Computed values

With SevenNet-l3i5 (machine-learned potential), we obtain for the lanthanum yttrium manganese oxide LaYMn2O6 in P-3m1 an incompressibility of 144 GPa.